{"formula": "Q³ α-cristobalite SiO2(101) surface (4.9 SiOH nm⁻²)", "case": "band of the Si-O stretch of OH bonded to Hf and Si (mixed with the torsion of OH bonded to Si; 2 modes per cell) at the reacting site before the step Hf-O-H* + SiH3(NiPr2) → Hf-O-SiH3* + HNiPr2 (earlier: HfCl4 binds at O-H and loses Cl as HCl, then H2O replaces the grafted group's Cl with OH, releasing HCl (three times)), 1.6 nm² surface cell", "xc": "rev-vdW-DF2", "mean bond length ⟨r⟩ of the stretching bonds [angstrom]": 1.682}